{"compound": "monoclinic ZrO2", "space_group": "P21/c", "system": "(010) surface, 10.4 Å film", "method": "PBEsol", "mean distance to the closest neighbouring atom [Å]": 2.027, "z_max − z_min of the slab's atomic positions [Å]": 9.402, "minimum distance between any two atoms [Å]": 1.907}
{"compound": "VZrP", "space_group": "Pnma, no. 62", "system": "(100)-oriented surface, t_film = 13.1 Å", "method": "PBEsol", "mean distance to the closest neighbouring atom [Å]": 2.486, "z_max − z_min of the slab's atomic positions [Å]": 12.80, "minimum distance between any two atoms [Å]": 2.379}
{"compound": "orthorhombic InAgS2", "system": "(100)-oriented surface, t_film = 10.5 Å", "method": "r2SCAN", "mean distance to the closest neighbouring atom [Å]": 2.440, "z_max − z_min of the slab's atomic positions [Å]": 8.924, "minimum distance between any two atoms [Å]": 2.388}
{"compound": "Ga2AlP3", "space_group": "Cmc21, no. 36", "system": "(100)-oriented surface, t_film = 5.8 Å", "method": "PBE", "mean distance to the closest neighbouring atom [Å]": 2.350, "z_max − z_min of the slab's atomic positions [Å]": 4.232, "minimum distance between any two atoms [Å]": 2.321}
{"compound": "β-ThCl4", "system": "(110)-oriented surface, t_film = 11.9 Å", "method": "r2SCAN", "mean distance to the closest neighbouring atom [Å]": 2.694, "z_max − z_min of the slab's atomic positions [Å]": 12.26, "minimum distance between any two atoms [Å]": 2.548}
{"compound": "TiZrSi2", "space_group": "Pmc21, no. 26", "system": "(010)-oriented surface, t_film = 5.2 Å", "method": "PBE", "mean distance to the closest neighbouring atom [Å]": 2.527, "z_max − z_min of the slab's atomic positions [Å]": 4.239, "minimum distance between any two atoms [Å]": 2.406}
{"compound": "CrPCl", "space_group": "P3m1, no. 156", "system": "2D sheet, thickness of 2 layers", "method": "rev-vdW-DF2", "mean distance to the closest neighbouring atom [Å]": 2.353, "vertical height h between the lowest and highest atoms [Å]": 8.163, "mean layer spacing [Å]": 5.552}
{"compound": "Ni2PI", "space_group": "Pmn21, no. 31", "system": "(100)-oriented surface, t_film = 7.0 Å", "method": "PBE", "mean distance to the closest neighbouring atom [Å]": 2.258, "z_max − z_min of the slab's atomic positions [Å]": 5.718, "minimum distance between any two atoms [Å]": 2.133}
{"compound": "AgAu", "space_group": "R-3m, no. 166", "system": "(10-10)-oriented surface, t_film = 5.1 Å", "method": "PBE", "mean distance to the closest neighbouring atom [Å]": 2.812, "z_max − z_min of the slab's atomic positions [Å]": 4.850, "minimum distance between any two atoms [Å]": 2.786}
{"compound": "B2 MnNi", "space_group": "Pm-3m, no. 221", "system": "(110)-oriented surface, t_film = 16.3 Å", "method": "PBEsol", "mean distance to the closest neighbouring atom [Å]": 2.459, "z_max − z_min of the slab's atomic positions [Å]": 14.35, "minimum distance between any two atoms [Å]": 2.376}
{"compound": "CoCuSbAs", "space_group": "P3m1", "system": "(11-20) surface, 5.7 Å film", "method": "PBEsol", "mean distance to the closest neighbouring atom [Å]": 2.366, "z_max − z_min of the slab's atomic positions [Å]": 4.378, "minimum distance between any two atoms [Å]": 2.256}
{"compound": "Zr2Fe", "space_group": "I4/mcm", "system": "(101) surface, 10.4 Å film", "method": "PBEsol", "mean distance to the closest neighbouring atom [Å]": 2.540, "z_max − z_min of the slab's atomic positions [Å]": 8.808, "minimum distance between any two atoms [Å]": 2.484}
{"compound": "Cu3Ni2", "space_group": "C2/m, no. 12", "system": "(001)-oriented surface, t_film = 12.1 Å", "method": "PBE", "mean distance to the closest neighbouring atom [Å]": 2.471, "z_max − z_min of the slab's atomic positions [Å]": 10.97, "minimum distance between any two atoms [Å]": 2.413}
{"compound": "CaFe2PAs", "space_group": "I4mm", "system": "(100) surface, 3.9 Å film", "method": "PBEsol", "mean distance to the closest neighbouring atom [Å]": 2.334, "z_max − z_min of the slab's atomic positions [Å]": 2.773, "minimum distance between any two atoms [Å]": 2.187}
{"compound": "orthorhombic ScLaO3", "space_group": "Pnma, no. 62", "system": "(001)-oriented surface, t_film = 8.5 Å", "method": "PBEsol", "mean distance to the closest neighbouring atom [Å]": 2.111, "z_max − z_min of the slab's atomic positions [Å]": 7.300, "minimum distance between any two atoms [Å]": 1.977}
{"compound": "Mo2SSe3", "space_group": "C2/m, no. 12", "system": "2D sheet, thickness of 2 layers", "method": "PBE+D3(BJ)", "mean distance to the closest neighbouring atom [Å]": 2.464, "vertical height h between the lowest and highest atoms [Å]": 9.651, "mean layer spacing [Å]": 6.289}
{"compound": "PbSiGe2", "space_group": "R3m", "system": "(11-20) surface, 6.2 Å film", "method": "PBEsol", "mean distance to the closest neighbouring atom [Å]": 2.525, "z_max − z_min of the slab's atomic positions [Å]": 5.117, "minimum distance between any two atoms [Å]": 2.431}
{"compound": "AlGaCu", "space_group": "F-43m, no. 216", "system": "(110)-oriented surface, t_film = 10.1 Å", "method": "PBEsol", "mean distance to the closest neighbouring atom [Å]": 2.480, "z_max − z_min of the slab's atomic positions [Å]": 8.202, "minimum distance between any two atoms [Å]": 2.468}
{"compound": "MnNa2N2", "space_group": "P-3m1, no. 164", "system": "(11-20)-oriented surface, t_film = 4.5 Å", "method": "PBEsol", "mean distance to the closest neighbouring atom [Å]": 1.984, "z_max − z_min of the slab's atomic positions [Å]": 4.598, "minimum distance between any two atoms [Å]": 1.665}
{"compound": "WMoO4", "space_group": "Cm", "system": "sheet, 1 layer", "method": "PBE+D3(BJ)", "mean distance to the closest neighbouring atom [Å]": 2.038, "vertical height h between the lowest and highest atoms [Å]": 2.470, "lattice parameter a [Å]": 2.825, "b-axis lattice constant [Å]": 4.894}
{"compound": "GaSb", "space_group": "I-4m2, no. 119", "system": "(100)-oriented surface, t_film = 11.1 Å", "method": "PBE", "mean distance to the closest neighbouring atom [Å]": 2.892, "z_max − z_min of the slab's atomic positions [Å]": 9.169, "minimum distance between any two atoms [Å]": 2.886}
{"compound": "SnNb3Se5S3", "system": "2D sheet", "method": "PBEsol", "mean distance to the closest neighbouring atom [Å]": 2.520, "vertical height h between the lowest and highest atoms [Å]": 3.253, "lattice parameter a [Å]": 7.185, "b-axis lattice constant [Å]": 12.46, "average bond length from S to its 3 closest atoms [Å]": 2.496, "average bond length from Se to its 3 closest atoms [Å]": 2.628}
{"compound": "Fe3Re", "system": "slab model of the (0001) surface, film thickness ca. 10 Å, {0001} surface in the underlying hexagonal setting, Ru substitution at the outermost Fe positions", "method": "PBEsol", "remark": "doubtful", "mean distance to the closest neighbouring atom [Å]": 2.462, "vertical height h between the lowest and highest atoms [Å]": 8.248, "distance from a substituted site to the nearest host atom in the film [Å]": 2.522}
{"compound": "NbHfCN", "space_group": "P-6m2, no. 187", "system": "(11-20)-oriented surface, t_film = 7.4 Å", "method": "PBEsol", "mean distance to the closest neighbouring atom [Å]": 2.092, "z_max − z_min of the slab's atomic positions [Å]": 5.764, "minimum distance between any two atoms [Å]": 2.061}